DFT results

## 3C-CSi, pressure: 10 GPa
PBEsol on HSE06 bands+SOC results
orientation-averaged electron mobility at 300 K: 2195 cm2/V·s
one-third of the trace of the hole mobility tensor at 300 K: 155.8 cm2/V·s
measured: CSi (3C, F-43m) at ambient pressure: electron mobility = 1000 cm²/(V s) (300 K, Hall mobility), hole mobility = 100 cm²/(V s) (298 K)

## wurtzite BeS (space group P63mc)
PBEsol on HSE06 bands+SOC results
remark: doubtful
orientation-averaged electron mobility at 300 K: 633.7 cm2/V·s
electron mobility perpendicular to the c axis at 300 K: 508.8 cm2/V·s
electron mobility along the c axis at 300 K: 883.4 cm2/V·s
one-third of the trace of the hole mobility tensor at 300 K: 173.8 cm2/V·s
μh in the basal plane at 300 K: 196.5 cm2/V·s

## wurtzite ZnO (space group P63mc), at 4 GPa
PBEsol on HSE06 bands+SOC results
orientation-averaged electron mobility at 300 K: 285.8 cm2/V·s
electron mobility perpendicular to the c axis at 300 K: 310.7 cm2/V·s
electron mobility along the c axis at 300 K: 236.0 cm2/V·s
measured: ZnO (hexagonal, P63mc): electron mobility = 150 cm²/(V s) (single crystal, 9.3e+16 carriers per cm³, in the basal plane, Hall mobility, hydrothermal, n-type); ZnO (wurtzite, P63mc): electron mobility = 205 cm²/(V s) (single crystal, 298 K, Hall mobility, n-type, grown by chemical vapour transport); ZnO (wurtzite, P63mc) at ambient pressure: electron mobility = 170 cm²/(V s) (single crystal, along c, 300 K, Hall mobility)

## AlBN2 (space group P-4m2, #115)
PBEsol on HSE06 bands+SOC results
orientation-averaged electron mobility at 300 K: 446.3 cm2/V·s
electron mobility perpendicular to the c axis at 300 K: 449.9 cm2/V·s
electron mobility along the c axis at 300 K: 439.1 cm2/V·s

## AlN2Sc (space group P3m1, #156)
PBEsol on HSE06 bands+SOC results
orientation-averaged electron mobility at 300 K: 70.67 cm2/V·s
electron mobility perpendicular to the c axis at 300 K: 94.50 cm2/V·s
electron mobility along the c axis at 300 K: 23.01 cm2/V·s
electron mobility at 300 K averaged over directions in the strained plane: 94.50 cm2/V·s
μe at 300 K (⊥ strained plane): 23.01 cm2/V·s

## zinc-blende SZn (space group F-43m, #216), -0.75% strain applied along the [111] axis
PBEsol on HSE06 bands+SOC results
orientation-averaged electron mobility at 300 K: 461.8 cm2/V·s
electron mobility μe in the loading direction at T = 300 K: 453.6 cm2/V·s
electron mobility μe at 300 K averaged over directions normal to the stress axis: 465.9 cm2/V·s
one-third of the trace of the hole mobility tensor at 300 K: 58.28 cm2/V·s
300 K mobility of holes in the loading direction: 104.0 cm2/V·s
average hole mobility perpendicular to the stress at 300 K: 35.41 cm2/V·s
measured: unstrained SZn (sphalerite, F-43m): electron mobility = 180 cm²/(V s) (298 K); unstrained SZn (β, zincblende, F-43m): hole mobility = 10 cm²/(V s)

## AlH3 (space group R-3c, #167)
PBEsol on HSE06 bands+SOC results
orientation-averaged electron mobility at 300 K: 636.1 cm2/V·s
electron mobility perpendicular to the c axis at 300 K: 438.4 cm2/V·s
electron mobility along the c axis at 300 K: 1032 cm2/V·s
electron mobility at 300 K averaged over directions in the strained plane: 735.0 cm2/V·s
μe at 300 K (⊥ strained plane): 438.4 cm2/V·s

## AlBP2 (space group P-4m2, #115)
PBEsol on HSE06 bands+SOC results
orientation-averaged electron mobility at 300 K: 249.3 cm2/V·s
electron mobility perpendicular to the c axis at 300 K: 220.3 cm2/V·s
one-third of the trace of the hole mobility tensor at 300 K: 399.2 cm2/V·s
μh in the basal plane at 300 K: 405.3 cm2/V·s

## AlAsInP (space group Pmm2, #25), biaxial ε∥ = -1%, (001) plane
PBEsol on HSE06 bands+SOC results
orientation-averaged electron mobility at 300 K: 372.3 cm2/V·s
electron mobility at 300 K averaged over directions in the strained plane: 305.8 cm2/V·s
μe at 300 K (⊥ strained plane): 505.5 cm2/V·s
one-third of the trace of the hole mobility tensor at 300 K: 277.9 cm2/V·s
mean μp within the strained plane at T = 300 K: 315.8 cm2/V·s
300 K hole mobility in the direction normal to the strained plane: 202.1 cm2/V·s

## antifluorite Li2Se (space group Fm-3m, #225), biaxial ε∥ = +0.5%, (001) plane
PBEsol on HSE06 bands+SOC results
orientation-averaged electron mobility at 300 K: 115.1 cm2/V·s
electron mobility at 300 K averaged over directions in the strained plane: 122.5 cm2/V·s
μe at 300 K (⊥ strained plane): 100.4 cm2/V·s
one-third of the trace of the hole mobility tensor at 300 K: 26.62 cm2/V·s
mean μp within the strained plane at T = 300 K: 26.23 cm2/V·s
300 K hole mobility in the direction normal to the strained plane: 27.42 cm2/V·s

## rutile O2Sn, biaxial ε∥ = +2.25%, (001) plane
PBEsol on HSE06 bands+SOC results
orientation-averaged electron mobility at 300 K: 339.7 cm2/V·s
electron mobility at 300 K averaged over directions in the strained plane: 292.4 cm2/V·s
μe at 300 K (⊥ strained plane): 434.4 cm2/V·s
measured: unstrained O2Sn (P42/mnm): electron mobility = 250 cm²/(V s) (bulk, approximate value)

## HNSr2 (space group R-3m, #166), +1.2% strain applied along the [11-20] axis
PBEsol on HSE06 bands+SOC results
orientation-averaged electron mobility at 300 K: 62.99 cm2/V·s
electron mobility μe in the loading direction at T = 300 K: 72.75 cm2/V·s
electron mobility μe at 300 K averaged over directions normal to the stress axis: 58.11 cm2/V·s

## MgBeSe2 (space group P3m1)
PBEsol on HSE06 bands+SOC results
orientation-averaged electron mobility at 300 K: 354.6 cm2/V·s
electron mobility perpendicular to the c axis at 300 K: 331.3 cm2/V·s
electron mobility along the c axis at 300 K: 401.3 cm2/V·s
one-third of the trace of the hole mobility tensor at 300 K: 43.95 cm2/V·s
μh in the basal plane at 300 K: 58.92 cm2/V·s
out-of-plane (c-axis) hole mobility at 300 K: 14.03 cm2/V·s

## rock-salt MgO, biaxial ε∥ = -1.5%, (001) plane
PBEsol on HSE06 bands+SOC results
orientation-averaged electron mobility at 300 K: 288.9 cm2/V·s
electron mobility at 300 K averaged over directions in the strained plane: 291.1 cm2/V·s
μe at 300 K (⊥ strained plane): 284.4 cm2/V·s
measured: unstrained MgO (rocksalt, Fm-3m): electron mobility = 10 cm²/(V s) (300 K, Hall mobility)

## SSeZn2 (space group P3m1, #156), biaxial ε∥ = -0.8%, (0001) plane
PBEsol on HSE06 bands+SOC results
orientation-averaged electron mobility at 300 K: 511.9 cm2/V·s
electron mobility at 300 K averaged over directions in the strained plane: 502.6 cm2/V·s
μe at 300 K (⊥ strained plane): 530.4 cm2/V·s
one-third of the trace of the hole mobility tensor at 300 K: 83.46 cm2/V·s
mean μp within the strained plane at T = 300 K: 110.9 cm2/V·s
300 K hole mobility in the direction normal to the strained plane: 28.59 cm2/V·s

## AlB3N4 (space group P-4m2, #115)
PBEsol on HSE06 bands+SOC results
orientation-averaged electron mobility at 300 K: 352.7 cm2/V·s
electron mobility perpendicular to the c axis at 300 K: 273.0 cm2/V·s
electron mobility along the c axis at 300 K: 512.0 cm2/V·s
electron mobility at 300 K averaged over directions in the strained plane: 392.5 cm2/V·s
μe at 300 K (⊥ strained plane): 273.0 cm2/V·s
one-third of the trace of the hole mobility tensor at 300 K: 52.51 cm2/V·s